crystal  symmetry  case  functional  remark  result
CuAuCa2P2  P-6m2  under biaxial strain of -0.5% in the (10-10) plane  r²SCAN  -  calculated band-gap energy 0.00 eV
SnHgPbS3  P3m1  -  PBEsol  -  mean atomic volume 23.1 Å³/atom
SnCdLi2Br6  R3  -  HSE06  without LO-TO splitting  highest Γ-point phonon frequency 218 cm⁻¹
Al2Zn4Mg  C2/m  -  HSE06  doubtful: it includes the strain energy of another functional's geometry  heat of formation 0.03 eV per atom
GaAl4P5  Imm2  -  GFN1-xTB (tight binding)  -  bulk modulus K 67 GPa
Bi5SbWO12  P1  under biaxial strain of +1.5% in the (010) plane  HSE06  -  calculated min. direct gap 3.449 eV
Sn2MgBeAs4  I-42m  -  r²SCAN  without LO-TO splitting  highest Γ-point phonon frequency 485 cm⁻¹
ZnAu4La  F-43m  at the lattice parameters of LaPt4Zn  r2SCAN+D3(BJ)  -  calculated band-gap energy 0.00 eV
Pd10MoTa  C2/m  -  PBEsol  -  bulk modulus K 219 GPa
Zr2Au4Se3S3  Cm  -  vdW-DF-cx  doubtful: it includes the strain energy of another functional's geometry  heat of formation -0.65 eV per atom
InZnAgSe3  Cm  at the lattice parameters of AgCdInSe3  GW (G0W0 from r2SCAN)  -  calculated min. direct gap 0.690 eV
Mo3TaCN  Imm2  -  PBEsol  -  lowest optical phonon frequency at Γ (imaginary shown as negative) 135.1 cm⁻¹; electron-phonon coupling constant λ 0.437; average distance an electron travels between collisions at room temperature 5.634 nm